First-principles data

crystal  space group  case  functional  remark  result  experiment
cubic ScLiAg2Br6  Fm-3m  under an applied pressure of 6 GPa  GLLB-SC  -  calculated bandgap 1.62 eV  -
monoclinic NiPd2CoGe4  Pm  under an applied pressure of 12 GPa  r²SCAN  -  D(E) averaged from about 0.2 eV below to about 0.2 eV above E_F 0.262 states/eV per atom  -
cubic Ir4TiZr  F-43m  under an applied pressure of 20 GPa  GGA-PBEsol  -  length of lattice vector a 7.127 angstrom; calculated density 16.66 g cm⁻³; average nearest-neighbour interatomic distance 2.661 angstrom; minimum distance from Ir to its nearest neighbors 2.515 angstrom; maximum first-shell bond length around iridium 2.525 angstrom; volume strain ε_V -6.126 %  -
GaAsP2Se6  P21  -  PBE0@PBE  -  calculated lowest direct bandgap 1.641 eV  -
trigonal ZrSiC2  P3m1  P3m1 ordered phase, 12% dissimilar pairs  GGA-PBE  doubtful: it includes the strain energy of another functional's geometry  formation enthalpy -0.10 eV per atom  -
trigonal Zn2CdTe3  P3m1  -  GGA-PBEsol  -  length of lattice vector a 4.383 angstrom; lattice parameter c 10.81 angstrom; calculated density 5.778 g cm⁻³; average nearest-neighbour interatomic distance 2.657 angstrom  -
tetragonal TiZrBa2O6  P4/mmm  under an applied pressure of 2 GPa  GGA-PBEsol  doubtful  hole conductivity effective mass (directional harmonic mean) 1.209 mₑ  -
AlNbO4  P-4m2  at 6 GPa  GW (G₀W₀@PBE)  -  calculated lowest direct bandgap 3.549 eV  -
trigonal AlInCu2O4  P-3m1  -  r2SCAN+D3(BJ)  without LO-TO splitting  ω_max(Γ) 772 1/cm  -
trigonal Ge2ScGaTe5  P3m1  -  HSE  -  calculated bandgap 0.00 eV  -
rhombohedral MnCd3ScO6  R-3c  -  PBE+U  -  length of lattice vector a 9.328 angstrom; lattice parameter c 10.97 angstrom  -
anti-CdCl2-type cesium oxide  R-3m  -  HSE06@PBE  -  calculated bandgap 2.32 eV  band gap = 2.0 eV (n-type)
cubic cadmium selenate  F-43m  under an applied pressure of 1.5 GPa  r²SCAN  -  cell volume per atom 26.8 A^3/atom  -
rhombohedral Ge3SiO8  R-3  (0001)-plane biaxial strain: +2.4%  GGA-PBEsol  -  length of lattice vector a 6.680 angstrom; lattice parameter c 8.058 angstrom; calculated density 5.983 g cm⁻³; average nearest-neighbour interatomic distance 1.879 angstrom; minimum distance from Ge to its nearest neighbors 1.920 angstrom; maximum first-shell bond length around germanium 1.985 angstrom  -
Li2FeNi3O8  R-3m  +2.25% biaxial strain in the (0001) plane  LDA  -  calculated bandgap 0.00 eV  -
tetragonal Mn3Se2  P4mm  +2.25% shear deformation between [100] and [001]  GGA-PBEsol  -  average nearest-neighbour interatomic distance 2.394 angstrom; minimum distance from Mn to its nearest neighbors 2.367 angstrom; maximum first-shell bond length around manganese 2.590 angstrom  -
monoclinic Mo2W2Se7Te  Cm  -  rVV10  -  hole conductivity effective mass (directional harmonic mean) 1.046 mₑ  -
rock-salt vanadium carbide  Fm-3m  -  SevenNet-l3i5 (machine-learned potential)  -  polycrystalline P-wave velocity 9.353 km/s; polycrystalline shear wave velocity 5.104 km/s; Debye temperature from elastic wave velocities 814.5 K  -
monoclinic GeSi3O8  P2/m  -  GGA-PBEsol  -  formation enthalpy -2.55 eV per atom  -
tetragonal titanium monofluoride  P4_2/mmc  under an applied pressure of 10 GPa  SCAN  -  D(E) averaged from about 0.2 eV below to about 0.2 eV above E_F 0.914 states/eV per atom; mean Fermi velocity ⟨v_F⟩ 2.799 10⁵ m/s  -
orthorhombic TiHf3O8  Pmm2  -  GGA-PBEsol  -  length of lattice vector a 3.504 angstrom; b 7.040 angstrom; lattice parameter c 5.140 angstrom; calculated density 9.315 g cm⁻³; average nearest-neighbour interatomic distance 1.992 angstrom  -
monoclinic Nb3V3CN5  Cm  -  GGA-PBEsol  -  mean bond length between the V site and its 6 nearest neighbours 2.106 angstrom  -
rhombohedral cadmium cyanamide  R-3m  -  GGA-PBEsol  without LO-TO splitting  ω_max(Γ) 2042 1/cm  -
orthorhombic Mo2Ti  Fmmm  +2% [010] uniaxial strain  GGA-PBE  -  length of lattice vector a 3.139 angstrom; b 4.661 angstrom; lattice parameter c 13.16 angstrom; calculated density 8.269 g cm⁻³; average nearest-neighbour interatomic distance 2.675 angstrom; minimum distance from Ti to its nearest neighbors 2.720 angstrom  -